The (110) surface of Ni2ZnAl (space group Fm-3m) was studied in RPBE (remark: on (110), O next to Al, H to Ni), where its E$_a$(H$_2$O(g) dissociative adsorption, RPBE) equals 0.41 eV, its RPBE energy barrier for H$_2$O dissociation from the molecularly adsorbed state equals 0.63 eV and its RPBE energy of the H$_2$O dissociation transition state relative to the gas-phase molecule and clean surface equals 0.41 eV.
Within r²SCAN, PbZnO$_2$ (space group #186) is found to have a bulk modulus B of 31 GPa.
Within GGA-PBEsol, Ca$_2$NiSi$_3$ (space group #69) is found to have a bulk modulus B of 76 GPa.
Within the study of doping limits (r2SCAN, against HSE06's band edges), LiTaO$_2$ (space group #194) is found to have an n-type doping limit below the conduction band minimum of 1.82 eV.
PbCl4 (space group C2/c) was studied in r2SCAN+rVV10, where its formation energy from the elements equals -0.9 eV atom⁻¹.
Within r2SCAN+rVV10, CaMg$_8$Hg$_{22}$RuSe$_{32}$ (space group #111) (remark: the magnetic order is undecided) is found to have a maximum local magnetic moment of 1.27 μ_B, a magnetization of 0.00 T and an energy change from FM to the most stable non-FM ordering of -2 meV per magnetic atom.
Within r2SCAN+U, V$_3$(BO$_3$)$_2$ (space group #58) is found to have a net magnetic moment μ of 0.0 μ_B/atom.
Within r²SCAN, CsLa3Ni8Ge8 (space group P2/c) is found to have a cell volume per atom of 19 Å3/atom.
RbFe(CO3)2 (space group R3) was studied in r2SCAN+U+rVV10, where its crystal density equals 3.24 g/cm3 and its energy relative to competing phases equals 27 meV per atom.
Ca$_2$Mg$_9$Rh$_4$ (space group #139) was studied in r²SCAN, where its net magnetic moment μ equals 0.0 μ_B/atom.
The (110) surface of Be6SiCl4F12 (space group I-43m) was studied in r²SCAN, where its surface energy equals 0.4 J/m2.
Within r²SCAN, the (0 0 1) Ni$_{11}$CuSn$_2$Te$_2$Se$_2$ surface (space group #99) is found to have a surface energy of 0.2 J/m2.
Sr$_{15}$AcCr$_{15}$AtO$_{64}$ (space group #1) was studied in GGA-PBEsol, where its net magnetic moment μ equals 0.0 μ_B/atom.
the (0 0 1) CuGe$_6$Te$_7$ surface (space group #2) was studied in r2SCAN+rVV10, where its surface energy equals 0.2 J/m2.
RhZnSb (space group #216) was studied in r2SCAN+rVV10, where its net magnetic moment μ equals 0.0 μ_B/atom.
GaSb3O6(PO4)2 (space group R-3m) was studied in a fit to the RPA's screening (on r2SCAN's bands), where its inverse screening length equals 1.39 Å⁻¹.